When a Ga atom (with a share of the trapped electrons; neighbours O at 1.89, 1.92 and 2.00 Å; nearest metal Zn at 2.60 Å; 1.37 Å from the defect) at an O vacancy holding one H (charge -1; as H on metal; the missing O was bonded to 2 Ga and 1 Zn; nearest metals Ga at 1.4 Å, Zn at 1.9 Å, Ga at 2.3 Å, Ga at 3.0 Å and Zn at 3.4 Å) in amorphous form of InGaZnO₄ is calculated with r2SCAN (remark: a learned potential made the glass; it may ionize in a larger cell; metals trap two of the electrons, and in HSE06 such forms are almost never as stable as charge +1), the gain of s electrons in the atom's sphere (relative to the same atom without the defect) is 0.14.